Computed values

At the rev-vdW-DF2 level, the band of the C-H stretch of CH bonded to two C and O (3 modes per cell) at the reacting site after the step O-H* + Hf(OiPr)4 → O-Hf(OiPr)3* + iPrOH on OH-terminated α-cristobalite SiO2(101) with 4.9 single Si-OH groups per nm² (1.6 nm² cell) (remark: the product may have lower forms) shows a mean bond distance of the stretching bonds of 1.109 Å.
According to DFT (PBEsol), the band of the antisymmetric N-H stretch of weakly hydrogen-bonded NH2 bonded to Si (one mode per cell) at the reacting site after the step N-HfCl3* + N2H4 → N-HfCl2(NHNH2)* + HCl (earlier: HfCl4 binds at N-H and loses Cl as HCl) on β-Si3N4(0001) with 6.0 NH2 and 6.0 NH per nm² (1.5 nm² cell) (remark: the product may have lower forms) has a mean bond distance of the stretching bonds of 1.022 Å.
According to DFT (PBEsol), the band of the Si-H stretch of SiH bonded to three Si (one mode per cell) beside the reacting site before the step SnH4(g) → SnH3* + H* (at two bonded surface atoms (bare Si and bare Si)) on otherwise H-terminated Si(110) (1.3 nm² cell) has a mean bond distance of the stretching bonds of 1.509 Å.
According to rev-vdW-DF2, the band of the W-F stretch of F bonded to Ru and W (mixed with the skeletal bend at W bonded to five F and three Ru; the lower in wavenumber of 2 such; one mode per cell) at the reacting site after the step WF6 → WF5* + F* on clean (0001) surface of ruthenium (1.0 nm² cell) (remark: the product may have lower forms) has a mean bond distance of the stretching bonds of 2.040 Å.
According to rev-vdW-DF2, the band of the O-H stretch of weakly hydrogen-bonded OH bonded to Al and Hf (one mode per cell) at the reacting site after the step O-H* + AlEt3 → O-AlEt2* + C2H6 on hydroxylated (-111) surface of monoclinic HfO2 with 2.3 terminal OH/nm² and 2.3 bridging OH/nm² (1.3 nm² cell) (remark: the product may have lower forms) has a mean bond distance of the stretching bonds of 0.977 Å.
At the r2SCAN+rVV10 level, the band of the Si-H stretch of SiH bonded to three Mo (2 modes per cell) at the reacting site after the step Si2H6 → SiH3* + SiH3* on bare Mo(110) (1.1 nm² cell) (remark: the product may have lower forms) shows a mean bond distance of the stretching bonds of 1.485 Å and a Cartesian spring constant between the bonded atoms along the internuclear axis of 16.7 eV/Å².